Calculated properties

Formula, Symmetry, System, Functional, Surface energy [J/m2]
Cd3STe2, Imm2, "(100) surface, 11.1 Å film", HSE, 0.25